zinc-blende GaAs (space group F-43m), F on As's site, neutral, F relaxed off the site, like an interstitial beside a vacancy / r2SCAN / distance from F to Ga (the 2 nearest Ga among the neighbors of F and of its starting site) 2.02 Å / stretching force constant between F and Ga (the 2 nearest Ga among the neighbors of F and of its starting site) 2.4 eV/Å² / distance from F to Ga (the 3rd to 4th nearest Ga among the neighbors of F and of its starting site) 3.02 Å / stretching force constant between F and Ga (the 3rd to 4th nearest Ga among the neighbors of F and of its starting site) 0.0 eV/Å²